crystal & case & theory & remark & shortest bond length Al-O [Å] & longest bond length Al-O [Å] & bond length Al-O (to the adsorbate) [Å] \\
\hline
clean α-Al$_{2}$O$_{3}$(0001) slab & surface Al atom (bonded to 3 O, and to O of the adsorbate; 0.4 Å above the adsorbate-free surface's top heavy atom) beside reacted hexafluoroacetylacetone (enol) (split into C5HF6O2 (on Al) and H (on O)), at a coverage of 0.73/nm² & r²SCAN+rVV10 & other products may be lower & 1.70 & 1.83 & 1.84 \\